[HSE06-D3(BJ) on r²SCAN+rVV10 geometries] one C atom on free-standing monolayer 1H-MoS2 with two S vacancies, one in each face and as close as they can be, where it lands: calculated electronic bandgap at the Gamma point (periodic sheet, 79 atoms) = 1.74 eV
[HSE06-D3(BJ) on r²SCAN+rVV10 geometries] single CO₂ molecule on freestanding single-layer 1H-MoS₂ with a one-ring pore removing three Mo and three S columns, chemisorbed (remark: one such state, which may not be the lowest): calculated electronic bandgap at the Gamma point (periodic sheet, 72 atoms) = 0.88 eV